Computed values

[hybrid DFT (HSE06)] Sr2Zn3O5 (strontium zinc oxide) (Immm): formation energy = -1.9 eV/atom
[DFT-LDA] Hf2Ir6B (hafnium iridium boride) (Fm-3m) (remark: doubtful: it includes the strain energy of another functional's geometry): formation energy = -0.9 eV/atom
[DFT (r2SCAN)] La2RuNi3Si4 (lanthanum ruthenium nickel silicide) (P-4m2): formation energy = -0.8 eV/atom
[hybrid DFT (HSE06)] V3AsN (Cmcm) (remark: doubtful: it includes the strain energy of another functional's geometry): formation energy = -0.9 eV/atom
[vdW-DF-cx] Ba2CaTi3F18 (barium calcium titanium fluoride) (Immm) (remark: doubtful: it includes the strain energy of another functional's geometry): formation energy = -3.8 eV/atom
[DFT (PBEsol)] In3Se4 (indium selenide) (Fd-3m): formation energy = -0.5 eV/atom
[DFT (r2SCAN)] Ba3LaRuZnO8 (Amm2): formation energy = -2.6 eV/atom
[r2SCAN+rVV10] Ru-Pt compound RuPt (R-3m) (remark: doubtful: it includes the strain energy of another functional's geometry): formation energy = 0.1 eV/atom
[r2SCAN-L] Ti-Al compound Ti5Al11 (Pmm2) (remark: doubtful: it includes the strain energy of another functional's geometry): formation energy = -0.2 eV/atom
[DFT (PBEsol)] Pt-Al-In-Ga compound PtAl3InGa (I212121): formation energy = -0.4 eV/atom
[hybrid DFT (HSE06)] ordered Hf0.125Zr0.875N (P-6m2): formation energy = -1.8 eV/atom
[PET-OMat-S+D3(BJ) (machine-learned potential)] IrAsTe (Pmn21): formation energy = -0.4 eV/atom